DFT results

| crystal | system | functional | remark | result |
|---|---|---|---|---|
| one He atom on free-standing monolayer h-BN with a four-atom hole (one N and its three neighbours) whose 6 rim atoms each carry one H | - | rev-vdW-DF2 on r2SCAN+rVV10 geometries | r2SCAN+rVV10 missed its lab check on the few such cases measured | physical adsorption energy (negative = energetically favorable) -0.021 eV |
| reaction Ni(Me-amd)2(g) + 2 AlH(CH3)2(g) → Ni(s) + 2 Al(Me-amd)(CH3)2(g) + H2(g) | Me-amd: N,N'-dimethylacetamidinate | r2SCAN+rVV10//rev-vdW-DF2 | this method missed its lab check, putting depositions too far uphill | ΔE_elec of reaction -5.10 eV; ΔG at 200 °C with each gas at 1 bar -4.79 eV; ΔG at 300 °C with each gas at 1 bar -4.75 eV; ΔG at 400 °C with each gas at 1 bar -4.71 eV |
| bare (0001) β-Si₃N₄ | Cl atom (bonded to Al, and to Si of the surface) of intact adsorbed AlMe2Cl, coverage 0.67 per nm² | PBEsol ΔSCF on r2SCAN+rVV10 geometries | not checked against measurements; the surface is metastable, as it has a lower form; at best metastable, as a reacted form is lower | core-level Cl 2p3/2 binding-energy shift (relative to Cl bonded to Al in gaseous AlMe2Cl) 1.05 eV |
| TiO₂ in the rutile structure | (110) film at +3% biaxial strain, space group Ima2, the ideal rutile cell's axes a ≤ b | PBEsol | not checked against measurements | lattice parameter along the a axis 4.627 angstrom; lattice constant b 4.627 angstrom; unit cell parameter c 3.027 angstrom; cell volume per formula unit 32.37 Å3; greatest deviation of any interaxial angle from 90° 2.6 degrees |
| dissociation step N₂(a) → 2 N(a) over Rh(111) with an adlayer of 4.0 NH per nm² | 1.01 nm² cell | optB88-vdW//rev-vdW-DF2 | not checked against measurements | ΔrE for separately adsorbed species -0.03 eV |
| monoclinic ZrO₂, space group P21/c, doped with samarium (18.8% of cation sites) and containing 4.69% compensating oxygen vacancies | stress-free, one quasi-random Zr26Sm6O61 cell | LDA | not checked against measurements | average high-frequency dielectric constant ε∞ 5.08 |
| NMe3 adsorbed on bare RuO2(110) | coverage 0.85 per nm², intact | vdW-DF2 | the same calculation in r2SCAN+rVV10 missed its lab check | adsorption energy, defined as E(adsorbate/surface) − E(surface) − E(free adsorbate) -1.56 eV |
| an antiparallel bilayer of SnSe2 sliding from AbC AcB to AbC BaC stacking | under a vertical pressure of 1 GPa, sites lettered from the bottom, anions in capitals | LDA | the same calculation in r2SCAN+rVV10 missed its lab check | shear domain wall thickness in the FK model 2.27 nm |